Within rev-vdW-DF2, C15 HfZn$_2$ is found to have a mean density of states in a window of roughly ±0.2 eV centred on E$_F$ of 1.125 states/eV per atom. Measurements on Al0.25Ga0.75As (alloy, F-43m) find a band gap of 1.81 eV (film, 300 K, direct, reflectivity). luzonite Al$_{0.25}$Ga$_{0.75}$As was studied in HSE06, where its calculated E$_{gap}$ equals 1.17 eV.